Relaxed structures from a DFT study of a Si vacancy near the interface of SiO2 on 4H-SiC(1-100)

They can include metastable forms and reference structures, such as a clean host or a free molecule. Learned potentials proposed many of the starting structures, and made any amorphous part.

A periodic cell (C80H4O69Si111, charge -4), relaxed in r2SCAN:
264
Lattice="12.3112 0 0 0 10.0772 0 -0.1149 0.7693 25.09" pbc="T T T"
Si 7.653 5.18 0.199
Si 4.551 5.281 0.167
C 7.789 7.084 0.212
C 1.513 7.191 0.233
C 4.623 7.196 0.172
H 3.064 10.038 0.167
Si 1.505 5.3 0.313
Si 10.779 5.153 0.361
C 10.772 7.043 0.386
C 6.101 4.583 1.042
Si 6.126 2.697 1.133
Si 3.055 2.79 1.112
C 9.183 4.55 1.126
Si 3.079 7.771 1.139
Si 6.19 7.779 1.066
Si 0.016 2.659 1.162
Si 9.216 2.706 1.228
C 0.021 4.544 1.171
C 3.062 4.683 1.172
Si 0.001 7.769 1.196
Si 9.244 7.769 1.211
C 3.074 9.64 1.19
C 12.267 9.649 1.19
C 6.197 9.663 1.155
C 9.225 9.664 1.178
Si 4.623 0.213 2.028
C 1.563 2.097 2.021
C 4.58 2.111 1.99
Si 1.535 0.205 2.05
Si 7.696 0.199 2.098
Si 10.758 0.197 2.105
C 7.663 2.095 2.057
C 10.776 2.092 2.063
C 6.186 7.126 2.845
Si 6.145 5.226 2.881
Si 9.218 5.223 2.926
Si 3.082 5.26 2.948
C 0.019 7.113 2.939
C 3.089 7.148 2.903
C 9.246 7.12 2.945
Si 0.011 5.212 2.958
Si 1.554 2.719 3.823
Si 4.608 2.722 3.803
Si 7.687 2.716 3.833
Si 10.779 2.715 3.84
C 1.554 4.607 3.833
C 4.621 4.611 3.795
C 7.679 4.604 3.79
C 10.768 4.602 3.806
Si 7.702 7.746 3.823
Si 10.79 7.743 3.846
Si 1.561 7.758 3.833
Si 4.637 7.763 3.786
C 1.543 9.648 3.816
C 7.704 9.635 3.839
C 10.776 9.633 3.847
C 4.633 9.653 3.795
Si 0.01 0.198 4.736
Si 3.091 0.196 4.717
Si 6.162 0.199 4.723
Si 9.241 0.192 4.748
C 0.012 2.095 4.696
C 3.085 2.094 4.695
C 6.147 2.093 4.68
C 9.236 2.09 4.701
C 4.636 7.137 5.545
Si 1.552 5.242 5.628
Si 4.633 5.242 5.594
Si 7.701 5.239 5.597
Si 10.781 5.239 5.607
C 1.574 7.135 5.587
C 7.708 7.13 5.573
C 10.798 7.129 5.59
Si 0.005 2.723 6.494
Si 3.09 2.722 6.49
Si 6.17 2.718 6.474
Si 9.249 2.717 6.5
C 0.006 4.61 6.485
C 3.099 4.613 6.492
C 6.161 4.604 6.456
C 9.246 4.604 6.46
Si 0.031 7.758 6.498
Si 3.115 7.754 6.505
Si 6.168 7.758 6.473
Si 9.256 7.751 6.499
C 0.017 9.648 6.487
C 3.098 9.646 6.482
C 6.171 9.647 6.473
C 9.254 9.641 6.493
C 1.543 2.097 7.349
C 4.635 2.093 7.333
C 7.705 2.083 7.337
C 10.792 2.095 7.371
Si 1.552 10.275 7.394
Si 4.642 10.27 7.39
Si 7.717 10.268 7.4
Si 10.789 10.275 7.419
C 0.042 7.146 8.229
C 6.183 7.14 8.196
C 9.271 7.129 8.229
Si 3.109 5.249 8.308
Si 9.258 5.243 8.273
Si -0.01 5.263 8.299
Si 6.183 5.257 8.254
C 3.134 7.139 8.28
Si 1.529 2.723 9.139
Si 4.655 2.727 9.11
Si 7.728 2.72 9.131
C 1.539 4.613 9.147
C 7.709 4.586 9.068
C 7.728 9.643 9.144
Si 10.783 2.733 9.186
C 4.663 4.619 9.176
C 10.774 4.604 9.177
Si 4.713 7.742 9.201
Si 7.74 7.743 9.168
Si 1.568 7.755 9.171
Si 10.793 7.751 9.204
C 1.557 9.648 9.154
C 4.656 9.633 9.15
C 10.799 9.655 9.167
C 3.102 2.065 9.909
C 6.168 2.084 9.975
C 9.245 2.103 9.999
Si 3.11 10.237 10.04
Si 6.209 10.266 10.046
C 0.033 2.117 10.084
Si 9.257 10.248 10.135
Si 0.009 10.282 10.089
Si 7.701 5.293 10.821
C 7.622 7.056 10.774
C 10.954 7.095 10.827
Si 1.523 5.284 10.931
C 1.623 7.162 10.943
Si 4.728 5.276 11.017
Si 10.766 5.341 11
C 4.766 7.16 11.01
Si 3.08 2.716 11.612
Si 6.134 2.71 11.741
C 3.084 4.607 11.747
Si 9.257 2.72 11.799
C 9.17 4.606 11.76
Si 3.194 7.714 11.8
Si -0.029 7.772 11.764
C 3.122 9.589 11.831
C 6.234 9.7 11.821
Si 0.03 2.794 11.912
C 6.254 4.57 11.862
C 0.01 4.669 11.919
Si 6.496 7.832 11.886
C 0.016 9.649 11.856
C 9.251 9.849 11.873
C 1.65 2.05 12.631
C 4.566 2.097 12.585
C 7.653 2.183 12.675
C 10.805 2.164 12.676
Si 1.569 10.219 12.697
Si 4.666 10.275 12.665
Si 7.774 10.389 12.717
Si 10.754 10.353 12.731
O 8.74 5.077 13.129
O 3.328 6.934 13.278
O 0.008 7.12 13.286
Si 7.212 4.552 13.503
Si 3.004 5.343 13.456
O 7.038 7.555 13.482
Si 0.099 5.53 13.593
H 10.763 2.531 13.709
O 2.159 2.53 13.938
O 7.365 2.951 13.908
Si 3.8 2.779 14.09
H 4.671 9.832 14.079
O 1.577 5.239 14.207
O 1.654 9.687 14.239
O 4.02 4.403 14.341
O 7.723 9.903 14.29
O 10.915 10.139 14.334
Si 8.04 8.318 14.581
O 9.64 8.103 14.736
O 11.384 5.114 14.791
O 6.63 5.175 14.865
O 4.197 2.071 15.471
Si 1.446 8.941 15.655
Si 10.771 9.199 15.675
O 2.508 7.682 15.812
O -0.066 8.399 15.852
O 7.476 8.013 16.123
Si 11.208 4.68 16.329
Si 5.986 5.215 16.328
O 4.91 6.44 16.348
O 10.904 3.094 16.417
O 11.422 0.525 16.662
Si 3.813 7.539 16.76
O 1.994 10.015 16.797
Si 4.076 2.87 16.864
O 5.347 3.847 16.959
O 2.813 3.878 16.995
O 9.959 5.443 17.037
O 9.81 8.928 17.026
O 4.408 9.066 16.979
O 0.288 4.931 17.186
Si 11.592 1.919 17.32
O 7.234 5.356 17.323
Si 8.355 8.425 17.427
O 0.826 2.396 17.626
Si 3.368 10.163 17.641
Si 1.402 3.896 17.766
O 3.941 1.597 17.881
Si 8.66 5.566 17.996
O 3.265 7.1 18.243
O 7.531 9.639 18.212
O 8.562 7.135 18.47
O 10.984 2.108 18.849
O 8.773 4.368 19.131
O 3.123 9.616 19.166
O 1.772 4.297 19.311
Si 3.333 8.055 19.539
O 9.506 9.867 19.718
Si 7.926 10.251 19.657
O 7.786 1.83 19.903
O 4.814 7.868 20.172
Si 8.525 3.281 20.321
O 11.694 8.191 20.342
Si 11.262 2.175 20.426
O 2.104 7.63 20.489
O 6.996 9.382 20.725
Si 10.67 9.415 20.731
Si 1.189 4.345 20.809
O 11.548 0.676 21.006
O 9.905 2.822 21.04
O 0.169 3.102 20.961
O 0.396 5.759 21.02
Si 0.616 7.369 21.049
Si 6.09 8.078 21.132
O 6.921 6.681 21.247
O 7.795 4.202 21.481
O 2.413 4.163 21.913
O 9.736 9.002 21.979
Si 7.811 5.677 22.169
O 9.253 6.456 22.341
O 0.628 7.904 22.567
O 5.461 8.232 22.606
Si 9.407 7.911 23.078
O 2.945 8.986 23.128
Si 2.741 4.524 23.463
Si 1.411 8.794 23.646
Si 4.475 8.919 23.65
O 4.098 5.433 23.733
O 7.332 5.5 23.72
O 0.78 10.312 23.675
O 5.009 10.477 23.72
O 7.676 0.909 23.858
O 10.519 0.883 23.891
O 1.466 5.441 23.893
O 8.028 8.257 23.907
H 10.721 5.519 24.035
O 10.685 8.128 24.057
O 2.871 3.278 24.541
Si 12.007 1.048 24.57
Si 6.199 1.115 24.557
Si 9.097 1.215 24.609
O 5.98 2.726 24.735
O -0.064 2.667 24.761
O 9.106 2.839 24.809

A periodic cell (C80H4O69Si111, charge +3, net moment 1 μB), relaxed in r2SCAN:
264
Lattice="12.3112 0 0 0 10.0772 0 -0.1149 0.7693 25.09" pbc="T T T"
Si 4.563 5.291 0.132
C 4.641 7.207 0.132
Si 7.654 5.182 0.165
C 7.788 7.087 0.189
C 1.531 7.203 0.222
H 3.083 10.051 0.15
Si 10.789 5.165 0.32
Si 1.52 5.314 0.287
C 10.773 7.057 0.345
C 6.109 4.596 1.039
Si 6.197 7.792 1.025
Si 0.026 2.676 1.135
Si 6.134 2.713 1.114
Si 3.069 2.806 1.092
C 9.191 4.564 1.111
Si 0.008 7.784 1.145
Si 3.1 7.784 1.095
C 6.206 9.675 1.139
Si 9.224 2.721 1.203
C 0.029 4.56 1.157
C 3.079 4.696 1.163
Si 9.248 7.782 1.168
C 3.088 9.653 1.175
C 9.232 9.677 1.157
C 12.276 9.663 1.171
Si 1.543 0.22 2.005
Si 4.636 0.229 1.991
C 1.573 2.111 2.014
C 4.593 2.126 1.994
Si 7.704 0.214 2.057
Si 10.764 0.211 2.061
C 7.672 2.11 2.057
C 10.783 2.105 2.057
Si 6.153 5.241 2.847
C 6.193 7.141 2.841
Si 0.019 5.226 2.917
Si 9.223 5.237 2.885
Si 3.099 5.276 2.915
C 0.019 7.127 2.921
C 9.249 7.134 2.932
C 3.108 7.163 2.898
Si 1.567 2.732 3.785
Si 4.617 2.739 3.776
Si 7.693 2.735 3.806
Si 10.787 2.729 3.807
C 1.566 4.62 3.816
C 4.636 4.629 3.801
C 7.688 4.622 3.792
C 10.772 4.616 3.799
Si 1.568 7.774 3.778
Si 4.654 7.782 3.752
Si 7.708 7.764 3.778
Si 10.792 7.759 3.795
C 10.78 9.647 3.836
C 1.552 9.661 3.801
C 4.642 9.668 3.79
C 7.71 9.652 3.832
Si 0.02 0.212 4.677
Si 3.098 0.214 4.67
Si 6.166 0.221 4.678
Si 9.247 0.212 4.695
C 0.021 2.105 4.689
C 3.096 2.109 4.697
C 6.158 2.115 4.697
C 9.242 2.108 4.712
Si 10.789 5.248 5.559
Si 1.574 5.25 5.569
Si 4.646 5.258 5.566
Si 7.705 5.253 5.561
C 1.58 7.146 5.573
C 7.719 7.147 5.586
C 10.799 7.142 5.592
C 4.657 7.154 5.568
Si 0.028 2.725 6.444
C 0.022 4.614 6.45
Si 0.043 7.771 6.428
Si 3.116 7.775 6.449
Si 6.186 7.787 6.442
Si 9.261 7.777 6.44
Si 3.102 2.736 6.458
Si 6.168 2.746 6.454
Si 9.254 2.736 6.47
C 3.114 4.627 6.49
C 6.179 4.633 6.487
C 9.25 4.625 6.474
C 0.028 9.654 6.471
C 3.104 9.662 6.473
C 6.174 9.671 6.474
C 9.251 9.662 6.494
Si 4.637 0.227 7.348
Si 7.703 0.246 7.328
Si 1.564 10.291 7.344
Si 10.808 10.285 7.334
C 1.553 2.105 7.352
C 4.646 2.12 7.36
C 7.709 2.136 7.379
C 10.805 2.1 7.374
Si 0.048 5.237 8.196
Si 9.26 5.244 8.234
C 0.053 7.135 8.217
Si 3.123 5.252 8.264
Si 6.178 5.259 8.253
C 9.273 7.144 8.288
C 3.127 7.15 8.258
C 6.2 7.155 8.267
Si 7.726 7.843 9.042
Si 10.848 7.756 9.036
Si 1.553 2.718 9.109
Si 4.649 2.749 9.114
Si 10.825 2.714 9.138
C 1.553 4.611 9.127
C 10.817 4.62 9.111
Si 1.582 7.772 9.112
Si 4.662 7.789 9.13
C 1.557 9.652 9.144
C 4.651 9.67 9.146
C 7.7 9.691 9.129
Si 7.708 2.753 9.153
C 4.671 4.639 9.204
C 7.728 4.672 9.176
C 10.811 9.62 9.159
C 3.104 2.09 9.948
Si 9.257 10.297 9.922
C 9.267 2.084 10.021
Si 0.032 10.282 10.041
Si 3.1 10.275 10.014
Si 6.159 10.346 10.031
C 0.039 2.097 10.087
C 6.173 2.147 10.058
O 11.041 7.024 10.687
Si 1.548 5.236 10.886
Si 10.863 5.198 10.864
C 1.56 7.135 10.91
C 4.692 7.168 10.918
Si 4.687 5.269 11.014
Si 7.751 5.276 10.966
C 7.813 7.338 11.077
C 8.653 8.283 11.51
C 9.316 4.593 11.606
Si 3.065 2.74 11.652
Si 0.023 7.734 11.731
Si 9.284 2.708 11.789
Si 6.119 2.764 11.842
C 3.062 4.633 11.767
Si 3.122 7.746 11.782
C 9.18 9.493 11.759
C -0.033 9.571 11.824
C 3.093 9.613 11.81
C 6.139 9.777 11.839
Si 0.018 2.719 11.897
C -0.009 4.628 11.859
Si 6.03 7.933 11.925
C 6.29 4.669 11.968
C 1.625 2.04 12.67
C 10.758 2.003 12.688
C 4.529 2.188 12.678
C 7.718 2.217 12.743
Si 1.567 10.198 12.709
Si 4.564 10.38 12.721
Si 10.808 10.203 12.793
Si 7.624 10.278 12.851
O 11.913 7.039 13.13
O 3.24 6.986 13.229
Si 2.893 5.408 13.47
O 5.998 7.52 13.506
Si 12.246 5.476 13.556
H 10.686 2.355 13.729
Si 7.111 4.75 13.745
O 7.896 3.234 13.801
O 2.079 2.487 13.992
O 8.004 6.162 13.975
O 7.857 9.168 14.032
O 1.424 5.391 14.124
H 4.615 9.9 14.118
Si 3.705 2.841 14.23
O 1.637 9.606 14.204
O 10.735 9.727 14.322
O 3.791 4.466 14.406
Si 7.345 7.631 14.468
O 11.243 4.989 14.709
O 6.171 4.637 15.011
O 4.244 2.157 15.559
Si 1.635 8.899 15.681
O 2.657 7.635 15.769
O 0.091 8.43 15.912
Si 11.039 9.314 15.902
O 7.344 7.755 16.057
Si 11.199 4.593 16.31
O 10.888 3.004 16.387
O 4.955 6.331 16.505
O 9.751 8.556 16.472
Si 5.909 5.017 16.568
O 2.121 10.015 16.75
O 11.332 0.527 16.795
Si 3.851 7.439 16.882
O 2.79 3.788 17.045
O 0.316 4.859 17.05
O 9.999 5.391 17.008
Si 4.057 2.79 17.056
O 4.462 8.956 17.103
O 7.356 5.196 17.182
Si 8.352 8.287 17.272
O 5.302 3.753 17.365
Si 11.555 1.965 17.451
O 0.798 2.355 17.66
Si 1.377 3.869 17.81
Si 3.41 10.053 17.761
O 3.962 1.479 17.982
Si 8.708 5.459 17.994
O 7.699 9.612 17.963
O 3.139 7.005 18.264
O 8.579 7.066 18.339
O 10.926 2.125 18.916
O 8.815 4.301 19.125
O 3.014 9.483 19.216
O 1.659 4.308 19.331
Si 7.986 10.167 19.507
Si 3.261 7.919 19.608
O 9.559 9.719 19.567
O 7.859 1.741 19.791
O 4.782 7.747 20.116
Si 8.516 3.205 20.329
O 11.667 8.104 20.351
Si 11.231 2.125 20.521
O 6.986 9.273 20.462
O 2.064 7.47 20.557
Si 10.644 9.332 20.709
Si 1.138 4.304 20.871
O 0.162 3.024 21.01
Si 6.081 8.025 21.042
O 11.508 10.677 20.99
O 9.866 2.758 21.108
O 0.302 5.681 21.11
Si 0.558 7.284 21.113
O 6.907 6.635 21.208
O 7.761 4.156 21.44
O 2.408 4.134 21.909
O 9.639 8.986 21.919
Si 7.787 5.632 22.145
O 9.221 6.428 22.334
O 5.482 8.309 22.506
O 0.586 7.898 22.597
Si 9.355 7.898 23.043
O 2.95 8.968 23.088
Si 2.759 4.512 23.447
Si 1.422 8.804 23.618
Si 4.489 8.936 23.583
O 4.114 5.423 23.72
O 7.312 5.472 23.705
O 0.801 10.324 23.663
O 4.999 10.496 23.713
O 7.679 0.92 23.834
O 10.53 0.895 23.865
O 1.486 5.435 23.886
O 7.985 8.26 23.887
H 10.731 5.506 24.004
O 10.633 8.148 24.021
Si 6.201 1.132 24.521
Si 12.019 1.064 24.532
O 2.887 3.275 24.544
Si 9.104 1.23 24.567
O 5.988 2.741 24.733
O -0.056 2.682 24.751
O 9.113 2.851 24.798

A periodic cell (C80H4O69Si111, charge +1, net moment 1 μB), relaxed in r2SCAN:
264
Lattice="12.3112 0 0 0 10.0772 0 -0.1149 0.7693 25.09" pbc="T T T"
Si 4.562 5.285 0.142
C 4.641 7.201 0.138
Si 7.653 5.176 0.172
C 7.788 7.081 0.197
C 1.529 7.197 0.231
H 3.081 10.044 0.157
Si 10.786 5.159 0.329
Si 1.518 5.307 0.296
C 10.771 7.05 0.354
C 6.108 4.588 1.04
Si 6.197 7.784 1.041
Si 0.024 2.668 1.144
Si 6.134 2.705 1.122
Si 3.067 2.797 1.1
C 9.189 4.556 1.114
Si 3.098 7.777 1.11
C 6.205 9.668 1.146
Si 9.222 2.713 1.212
C 0.027 4.552 1.16
C 3.076 4.689 1.165
Si 0.005 7.777 1.16
Si 9.247 7.773 1.183
C 3.086 9.646 1.181
C 9.23 9.669 1.165
C 12.274 9.656 1.177
Si 1.541 0.212 2.019
Si 4.634 0.22 2.005
C 1.571 2.103 2.016
C 4.591 2.118 1.994
Si 7.703 0.205 2.072
Si 10.762 0.202 2.076
C 7.671 2.102 2.06
C 10.782 2.097 2.06
C 6.193 7.133 2.847
Si 0.017 5.217 2.928
Si 6.152 5.233 2.858
Si 9.222 5.228 2.897
Si 3.097 5.267 2.924
C 0.017 7.119 2.926
C 9.248 7.125 2.938
C 3.106 7.155 2.902
Si 1.564 2.724 3.796
Si 4.617 2.73 3.786
Si 7.692 2.725 3.817
Si 10.785 2.72 3.818
C 1.564 4.612 3.817
C 4.633 4.62 3.799
C 7.687 4.614 3.793
C 10.771 4.608 3.8
Si 10.79 7.75 3.814
Si 1.565 7.765 3.792
Si 4.653 7.772 3.768
Si 7.708 7.755 3.798
C 7.709 9.643 3.837
C 10.778 9.638 3.84
C 1.55 9.653 3.804
C 4.641 9.66 3.792
Si 0.017 0.203 4.693
Si 3.097 0.205 4.682
Si 6.165 0.211 4.694
Si 9.245 0.201 4.715
C 0.019 2.097 4.691
C 3.094 2.101 4.696
C 6.156 2.105 4.695
C 9.242 2.098 4.712
Si 1.57 5.241 5.581
Si 4.645 5.249 5.574
Si 7.705 5.244 5.575
Si 10.787 5.239 5.573
C 1.577 7.138 5.575
C 4.657 7.146 5.569
C 7.718 7.138 5.592
C 10.795 7.133 5.597
Si 0.038 7.761 6.446
Si 0.022 2.718 6.458
Si 3.101 2.728 6.467
Si 6.17 2.737 6.464
Si 9.252 2.725 6.482
C 0.022 4.607 6.451
C 3.111 4.618 6.486
C 6.173 4.624 6.479
C 9.251 4.615 6.471
Si 3.115 7.765 6.46
Si 6.187 7.775 6.467
Si 9.258 7.765 6.473
C 0.024 9.646 6.474
C 3.103 9.654 6.472
C 6.174 9.661 6.475
C 9.251 9.651 6.498
C 1.552 2.096 7.348
Si 7.704 0.232 7.353
C 4.644 2.111 7.355
C 7.707 2.123 7.374
C 10.802 2.092 7.377
Si 1.562 10.281 7.353
Si 4.638 10.294 7.358
Si 10.803 10.274 7.359
Si 0.033 5.229 8.214
Si 9.258 5.231 8.249
C 0.047 7.13 8.219
Si 3.123 5.243 8.271
Si 6.186 5.25 8.259
C 3.125 7.142 8.252
C 6.202 7.149 8.268
C 9.271 7.133 8.295
Si 1.548 2.71 9.114
Si 4.655 2.744 9.118
C 1.552 4.602 9.12
C 10.82 4.618 9.12
Si 10.837 7.743 9.072
Si 1.579 7.759 9.116
Si 4.664 7.776 9.139
Si 7.729 7.815 9.115
C 1.558 9.643 9.14
C 4.651 9.661 9.141
C 7.704 9.682 9.128
Si 10.808 2.714 9.155
Si 7.716 2.754 9.159
C 4.669 4.632 9.194
C 7.719 4.659 9.151
C 10.807 9.613 9.162
C 3.104 2.079 9.937
C 6.173 2.142 10.047
C 9.258 2.085 10.032
Si 0.028 10.272 10.043
Si 3.103 10.263 10.015
Si 6.169 10.338 10.037
Si 9.255 10.297 9.967
C 0.038 2.087 10.08
O 11.077 7.01 10.679
Si 10.783 5.145 10.916
Si 1.538 5.225 10.885
C 1.564 7.125 10.904
C 4.68 7.163 10.915
Si 4.707 5.27 11.012
Si 7.822 5.272 10.954
C 7.759 7.351 11.077
C 8.783 8.242 11.398
Si 3.07 2.732 11.641
C 9.301 4.639 11.739
Si 0.02 7.72 11.716
Si 6.141 2.777 11.837
Si 9.281 2.795 11.805
C -0.009 4.612 11.847
C 3.067 4.623 11.754
Si 3.129 7.732 11.774
C 9.15 9.548 11.779
C -0.026 9.56 11.816
C 3.096 9.602 11.806
C 6.144 9.77 11.826
Si 0.013 2.711 11.896
C 6.306 4.681 11.932
Si 6.08 7.905 11.89
C 1.628 2.028 12.651
C 10.759 2.005 12.669
C 4.537 2.182 12.66
Si 1.565 10.19 12.687
Si 10.768 10.2 12.73
Si 4.586 10.367 12.701
C 7.716 2.227 12.751
Si 7.668 10.288 12.8
O 11.943 7.037 13.131
O 3.224 6.972 13.228
Si 2.89 5.389 13.454
Si 12.242 5.463 13.53
O 5.981 7.547 13.498
H 10.699 2.341 13.715
Si 7.177 4.785 13.691
O 7.768 3.194 13.865
O 2.085 2.47 13.98
O 8.02 6.223 13.994
O 7.842 9.204 14.037
O 1.421 5.36 14.115
H 4.612 9.905 14.104
Si 3.711 2.826 14.197
O 1.639 9.622 14.2
O 10.739 9.736 14.289
O 3.786 4.45 14.406
Si 7.332 7.673 14.441
O 11.262 5.016 14.727
O 6.184 4.756 14.952
O 4.23 2.144 15.542
Si 1.628 8.92 15.666
O 2.649 7.655 15.776
O 0.086 8.458 15.918
Si 11.028 9.341 15.855
O 7.32 7.793 16.05
Si 11.214 4.626 16.309
O 10.887 3.041 16.408
Si 5.928 5.047 16.507
O 4.949 6.346 16.537
O 9.749 8.592 16.469
O 2.12 10.031 16.749
O 11.324 0.553 16.767
Si 3.847 7.458 16.876
Si 4.075 2.805 17.019
O 10.026 5.426 17.034
O 2.806 3.802 17.057
O 0.328 4.877 17.07
O 4.463 8.972 17.11
O 7.365 5.204 17.166
Si 8.338 8.312 17.238
O 5.328 3.765 17.297
Si 11.558 1.979 17.435
O 0.802 2.367 17.662
Si 3.414 10.08 17.745
Si 1.39 3.877 17.805
O 3.978 1.503 17.97
Si 8.707 5.49 17.975
O 7.699 9.636 17.965
O 3.126 7.039 18.267
O 8.565 7.096 18.323
O 10.935 2.119 18.912
O 8.809 4.333 19.122
O 3.024 9.523 19.214
O 1.674 4.307 19.336
Si 7.983 10.184 19.5
Si 3.26 7.958 19.598
O 9.556 9.742 19.585
O 7.855 1.761 19.787
O 4.776 7.772 20.122
Si 8.515 3.23 20.312
O 11.666 8.124 20.364
Si 11.23 2.139 20.513
O 6.985 9.293 20.467
O 2.065 7.516 20.56
Si 10.639 9.35 20.721
Si 1.145 4.313 20.867
O 0.157 3.041 21.011
Si 6.079 8.043 21.043
O 11.501 10.696 21.007
O 9.866 2.783 21.093
O 0.319 5.699 21.101
Si 0.565 7.303 21.114
O 6.904 6.651 21.21
O 7.756 4.17 21.435
O 2.407 4.138 21.914
O 9.64 8.993 21.932
Si 7.784 5.644 22.144
O 9.221 6.436 22.329
O 5.481 8.317 22.511
O 0.588 7.897 22.606
Si 9.355 7.9 23.052
O 2.949 8.967 23.099
Si 2.755 4.512 23.455
Si 1.422 8.799 23.633
Si 4.489 8.933 23.597
O 4.112 5.422 23.723
O 7.314 5.478 23.704
O 0.798 10.319 23.67
O 4.998 10.494 23.721
O 7.678 0.913 23.843
O 10.527 0.889 23.873
O 1.483 5.436 23.889
O 7.984 8.254 23.893
H 10.728 5.509 24.01
O 10.633 8.143 24.028
Si 6.202 1.125 24.535
Si 12.016 1.056 24.545
O 2.884 3.272 24.544
Si 9.102 1.221 24.581
O 5.989 2.735 24.736
O -0.058 2.675 24.754
O 9.111 2.843 24.802
